Calculated properties

Q: What does DFT (PBEsol) give for SrSe2 (Pnnm)?
A: The mean atomic volume is 32.4 Å³/atom.

Task: estimate the EAM (force field) result for monoclinic Ti$_2$CuAl (P2$_1$/m, no. 11) (+2.4% uniaxial strain along [100]) (remark: doubtful: it relaxed to a cell whose proportions differ from the given one's by over 8%).
Answer: mean atomic volume 16.1 Å³/atom